Computed values

Crystal & Space group & Case & Method & Result & experiment \\
\hline
SrTiTeO6 & P312 & - & r²SCANh & calculated least direct gap 4.25 eV; density 4.80 g/cm³; energy above competing phases -40 meV/atom & - \\
NiOsO4 & P2/c & - & DFT (r2SCAN) & volume 10.2 Å³/atom & - \\
BeAl2S4 & I-42m & - & derived from the RPA on formation and cohesion (on PBEsol's orbitals) & formation energy per S atom by the RPA -2.30 eV & - \\
MnNiSb & P63mc & - & DFT (r2SCAN) & net moment 1.37 μB/atom & MnNiSb (C1b, F-43m): saturation moment per atom = 1.3 μB \\
potassium dithioferrate & P21/c & transition: Néel & r²SCAN linear response, mean field & mean-field Néel temperature by linear response 1776 K & - \\
Mn9Be4Al3 & I4/mmm & - & DFT (r2SCAN) & energy of formation -0.11 eV/atom & - \\
LaBi2O4Cl & P4/mmm & nonmagnetic calculation & r²SCAN+rVV10 & energy of formation -2.24 eV/atom & - \\
Tl3SnCl5 & C2/m & - & r²SCAN+rVV10 & net moment 0.00 μB/atom & - \\
UTiO5 & C2/c & - & r²SCAN+rVV10 & mean voltage with Li down to 0.05 V 0.73 V; capacity for Li down to 0.05 V 708 mAh/g; change of volume with Li down to 0.05 V 67 % & - \\
Ba2CrWO6 & Fm-3m & - & DFT (r2SCAN) & density 7.87 g/cm³; cohesive energy 6.04 eV/atom; states at Fermi level 0.174 per eV per atom & - \\
CeCo2B2N & I4/mmm & - & DFT (r2SCAN) & energy of formation -0.74 eV/atom & - \\
NaCaLaSb2 & P21/m & - & DFT (r2SCAN) & density 4.33 g/cm³; cohesive energy 3.56 eV/atom & - \\
AuIn2 & R-3m & - & r²SCAN, from the Fermi surface & mean plasma frequency 4.28 eV & - \\
Cs2Ni3Tl2In5 & P6/mmm & no spin & DFT (r2SCAN) & density 6.29 g/cm³; cohesive energy 2.81 eV/atom; states at Fermi level 0.48 per eV per atom & - \\
bismuth tellurobromide & P3m1 & - & HSE06+D3 & net moment 0.00 μB/atom & - \\
Mg2Ni3P & R-3m & - & DFT (r2SCAN) & density 5.61 g/cm³; energy above competing phases -44 meV/atom; cohesive energy 3.94 eV/atom; states at Fermi level 0.53 per eV per atom & - \\